PBEsol predicts that Na2BaZn in #99 has a net spin moment of 0.00 μB/atom.
PBE predicts that MoH2 in #186 has a net spin moment of 0.00 μB/atom.
r²SCAN+rVV10 predicts that RhBi2 in #12 has a net spin moment of 0.00 μB/atom.
r²SCAN+rVV10 predicts that SnP2O4F5 in #126 has a net spin moment of 0.00 μB/atom.
r2SCAN gives Sc2PdPt in #123 a net spin moment of 0.00 μB/atom.
HSE06+D3 gives TlInSe2 in I4/mcm a net spin moment of 0.00 μB/atom.
r2SCAN predicts that CsZrAu4 in #191 has a net spin moment of 0.00 μB/atom.
PBEsol predicts that Mg5Hg4Sb in P4/mmm has a net spin moment of 0.00 μB/atom.
r2SCAN predicts that RhIrSn in #62 (remark: the magnetic order is undecided) has a net spin moment of 0.03 μB/atom.
r2SCAN gives Mg4HfAl3B4 in #156 a net spin moment of 0.00 μB/atom.
HSE06+D3 predicts that BrCl in #63 has a net spin moment of 0.00 μB/atom.
optB86b-vdW predicts that TlSbS2 in #15 has a net spin moment of 0.00 μB/atom.